DFT results

1. BiRuAl2O6 [R3]: SevenNet-l3i5 (machine-learned potential) B0 163 GPa
2. Pb5Si3C4 [Pm]: PET-OMat-S (machine-learned potential) B0 36 GPa
3. wurtzite InN [P63mc]: PBEsol B0 135 GPa; vs experiment: bulk modulus 139 GPa (wurtzite, from measured elastic constants)
4. W: r2SCAN B0 330 GPa; vs experiment: bulk modulus 310 GPa (bcc)
5. TaTiSi2 [Cmmm]: LDA B0 170 GPa
6. Pt2Cu3Al5 [P4/mmm]: PET-OMat-S (machine-learned potential) B0 137 GPa
7. Re2MoO9 [Cmmm]: PET-OMAD-S (machine-learned potential) B0 181 GPa
8. B2 WMo: r2SCAN B0 296 GPa
9. V2WCrN2 [P4mm]: PET-OMat-S (machine-learned potential) B0 280 GPa
10. InGaSb2 [P3m1]: SevenNet-l3i5 (machine-learned potential) B0 35 GPa
11. Heusler ScPd2In: PET-OMat-S (machine-learned potential) B0 118 GPa
12. SiC [Imm2]: PET-OMAD-S (machine-learned potential) B0 184 GPa; vs experiment: SiC (phase not stated): bulk modulus 224 GPa
13. YSc2N3 [P4/mmm]: PET-MAD-S 1.6 (machine-learned potential) B0 168 GPa
14. Al6P2AsSb3 [Pmm2]: PET-OMAD-S (machine-learned potential) B0 63 GPa
15. tetrataenite (NiFe): MEAM (force field) B0 180 GPa
16. VNb2TaO8 [Cmm2]: PET-OMat-S (machine-learned potential) B0 180 GPa
17. InGaAsSb [P3m1]: PBE B0 45 GPa
18. Mg2CdZnO4 [P4/mmm]: PBEsol B0 160 GPa
19. LiZnP [F-43m]: PBEsol (remark: doubtful: the result may have an error that comes from the set-up or the analysis) B0 52 GPa
20. Li5AlN2Te [P4/mmm]: PET-OMat-S (machine-learned potential) B0 39 GPa
21. Hg3ZnSSe3 [R3m]: PET-OMat-S (machine-learned potential) B0 46 GPa
22. MgZn4S5 [R3m]: PET-OMAD-S (machine-learned potential) B0 71 GPa
23. ZrTaC2 [P4/mmm]: r2SCAN B0 283 GPa
24. NbTa2CN2 [P-6m2]: PET-OMAD-S (machine-learned potential) B0 295 GPa
25. InLi7O4 [C2/m]: SevenNet-0 (machine-learned potential) B0 41 GPa
26. AlP [Pa-3]: PBEsol B0 86 GPa; vs experiment: AlP (F-43m): bulk modulus 95 GPa
27. SiGe [P6_3mc], lattice fixed to that of SiSn: MACE-MPA-0 (machine-learned potential) B0 26 GPa
28. GeSi11 [P3m1]: SevenNet-l3i5 (machine-learned potential) B0 86 GPa
29. ThSbSe [P4/nmm], lattice fixed to that of ThSbTe: PBEsol B0 52 GPa
30. Ge: LDA B0 71 GPa; vs experiment: bulk modulus 77.2 GPa (diamond, 298 K)
31. LiRuIn2 [Fm-3m]: PET-OMat-S (machine-learned potential) B0 90 GPa
32. Nb3TiC3Si [P3m1]: MACE-MPA-0 (machine-learned potential) B0 224 GPa